According to RPBE, the (041) facet of Mn2Pd5In in Pbam, orthorhombic (remark: on (041), nearest to Mn and Pd) has an activation barrier E_a for dissociating gaseous CO2 on the surface, calculated with the RPBE functional of 1.27 eV, a RPBE dissociative adsorption energy of CO2 (adjacent fragments) of 0.01 eV and a RPBE transition-state energy for CO2 dissociation of 1.27 eV.